Calculated properties

Task: estimate the HSE06 result for the (001) surface plane of γ-SnF₂ (P4₁2₁2, No. 92) (8.2 Å film).
Answer: ionization potential 6.40 eV

Q: What does rev-vdW-DF2 give for a sheet of CdCoCl4 (C2/m) (2 layers)?
A: The ionization potential is 6.64 eV.

Task: estimate the PBEsol result for the (112̄0) surface plane of InGaSb₂ (P3m1, No. 156) (6.7 Å film).
Answer: ionization potential 4.93 eV

Q: What does r2SCAN give for a Zn_In center in a sheet of InGaSe₂ (1 in 9) (remark: doubtful)?
A: The ionization potential is 6.12 eV.

Task: estimate the PBEsol result for the (001) surface plane of NaBiF₆ (Fm3̄m, No. 225) (4.3 Å film).
Answer: ionization potential 9.73 eV

Q: What does HSE06@PBE give for a S_Ga⁰ center in a sheet of GaS (36-atom cell) (remark: doubtful)?
A: The ionization potential is 6.32 eV.

Q: What does PBEsol give for the (001) surface plane of B1 PbS (11.8 Å film)?
A: The ionization potential is 4.44 eV.
Measurements on PbS (Fm-3m) find an ionisation energy of 5 eV (photoemission threshold).

Task: estimate the LDA result for the (010) surface of GaAl3N4 (Cm) (6.3 Å film).
Answer: ionization potential 6.12 eV